Simulation summary

When the reaction aniline → NHPh* + H* (by N-H scission, opening one of the surface's Si-O bonds) on (101)-oriented α-cristobalite SiO2 capped with 4.9 NH2 per nm² of surface (1.63 nm² cell, gas at 10 Pa) is calculated with transition-state theory on HSE06-D3(BJ)//r2SCAN+rVV10 (remark: r2SCAN+rVV10 missed its lab check on sticking probabilities; the product can fall back, so it assumes a further step that takes 1 s; the slab has a lower form; the surface is metastable, as it has a lower form; with estimated vibrations), the log10 of the net rate per site in s⁻¹, ignoring competing reactions (150 °C) is -22.2, the log10 of the net rate per site in s⁻¹, ignoring competing reactions (250 °C) is -20.7, the log10 of the net rate per site in s⁻¹, ignoring competing reactions (350 °C) is -19.7 and the log10 of the net rate per site in s⁻¹, ignoring competing reactions (450 °C) is -18.9.